First-principles data

With r²SCAN, we obtain for Dy5BS4 [I4/m] a volume of 21 Å³/atom.
Calculations on Nb5Ge [Cmmm] with r²SCAN yield a volume of 17 Å³/atom.
Calculations on Sc2TlP [P63/mmc] with r2SCAN+rVV10 yield a volume of 22 Å³/atom.
With r²SCAN, we obtain for TiNbSbO6 [Pna21] a volume of 13 Å³/atom.
Calculations on Ba24Sr11CaO36 [Pmm2] with r2SCAN0 yield a volume of 20 Å³/atom.
Calculations on Dy2Pd4Ga3 [Cmce] with r²SCAN yield a volume of 18 Å³/atom.
With r2SCAN+rVV10, we obtain for GaBF4 [I-42m] a volume of 15 Å³/atom.
Calculations on Dy2Co2Ga [Immm] (no spin) with r²SCAN yield a volume of 18 Å³/atom.
With r2SCAN+rVV10, we obtain for SnSbSe2Cl [Pnma] a volume of 29 Å³/atom.
Calculations on Sc6Mg2O [P-3m1] with r²SCAN yield a volume of 21 Å³/atom.
With r2SCAN+rVV10, we obtain for U2Tc [Fmmm] a volume of 18 Å³/atom.
Calculations on tetraphosphorus hexasulfide (P4S6) [P21/m] with r2SCAN+rVV10 yield a volume of 23 Å³/atom.